DFT results

Calculations on Pd replacing Si (Pd_Si) in 4H-silicon carbide [P63mc, hexagonal] (4H polytype, charge -1, spin 3/2, on the hexagonal site of Si, about C3v symmetry, nucleus: C with 4 Si at 1.88 to 1.89 Å, 4.77 Å from the atom with the most spin, mean of 3 alike) with HSE06 hybrid DFT yield a principal ¹³C hyperfine coupling constant of smallest magnitude of 4.37 MHz, a principal ¹³C hyperfine coupling constant of intermediate magnitude of 4.45 MHz, an A(¹³C) principal value (largest in magnitude) of 7.22 MHz and a core-polarization correction to the ¹³C Fermi-contact hyperfine coupling of -0.80 MHz.
With HSE06 hybrid DFT, we obtain for a substitutional Nb atom (Nb_C) in cubic diamond (carbon) (charge -1, spin 1, about Td symmetry, nucleus: C with 4 C at 1.52 to 1.54 Å, 5.07 Å from the atom with the most spin, mean of 12 alike) a principal ¹³C hyperfine coupling constant of smallest magnitude of 1.23 MHz, a principal ¹³C hyperfine coupling constant of intermediate magnitude of 1.30 MHz, an A(¹³C) principal value (largest in magnitude) of 1.57 MHz and a core-polarization correction to the ¹³C Fermi-contact hyperfine coupling of 0.05 MHz.